Calculated properties

An O atom (bonded to Ru; one of 3 alike) of intact adsorbed RuO4 on aminated monoclinic HfO2(001), with 3.8 bridging NH2 and 3.8 bridging OH per nm² (coverage 0.95 per nm²) was studied in r2SCAN on r2SCAN+rVV10 geometries (remark: the surface is metastable, as it has a lower form; less sure, as electrons probably drifted into a level that the hole pulls down), where its Bader charge on O in the core-hole state, including the charge of the hole equals -0.44 e and its increase in the adsorbate's Bader electron population with the core hole (an overestimate of the charge transfer) equals 0.65.
Within r2SCAN on r2SCAN+rVV10 geometries, a surface O atom (bonded to Si, and to Ta of the adsorbate; 0.1 Å above the adsorbate-free surface's top heavy atom) beside the adsorbed product of the step O-Ta(NMe2)4* + O3 → O-Ta(NMe2)3(NMeCH2-OOOH)* (earlier: Ta(NMe2)5 binds at O-H and loses NMe2 as HNMe2) on α-cristobalite SiO2(101) surface with 4.9 single silanol groups per nm² (at a coverage of 0.61/nm²) (remark: the product may have lower forms) is found to have a Q_Bader of O (ground state) of -1.46 e and a Bader charge on O in the core-hole state, including the charge of the hole of -0.85 e.